Simulation summary

With DFT (PBEsol), we obtain for Ga₅P₂AsSb₂ in #44 a shear modulus (Hill average) of 39.76 GPa, a Young's modulus (Hill average) of 99.28 GPa, a Poisson's ratio (Hill average) of 0.248, a Vickers hardness (empirical estimate) of 6.004 GPa and a longitudinal speed of sound in a polycrystal of 4.830 km/s.
With DFT (PBEsol), we obtain for In₇P₂As₂Sb₃ in #160 a shear modulus (Hill average) of 23.27 GPa, a Young's modulus (Hill average) of 60.57 GPa, an elastic constant C11 of 85.20 GPa, an elastic constant C12 of 36.15 GPa and an elastic constant C13 of 29.94 GPa.
With EAM (force field), we obtain for WCu₅PtNi in #107 (remark: doubtful: it relaxed to a cell whose proportions differ from the given one's by over 8%) a shear modulus (Hill average) of 31.54 GPa, a Young's modulus (Hill average) of 85.90 GPa, a highest zone-centre vibration of the computed cell of 271.9 cm⁻¹, an energy of mixing from WPt6Ni and WCu6Ni in the P4/mmm structure of -54.91 meV/atom, a Poisson's ratio (Hill average) of 0.362 and a longitudinal speed of sound in a polycrystal of 3.404 km/s.
Calculations on Na2BeGeCl6 in R3 with MACE-MPA-0 (machine-learned potential) yield a shear modulus (Hill average) of 5.39 GPa, a Young's modulus (Hill average) of 14.37 GPa, an elastic constant C11 of 26.08 GPa, an elastic constant C12 of 12.44 GPa, an elastic constant C13 of 9.73 GPa and an elastic constant C33 of 16.75 GPa.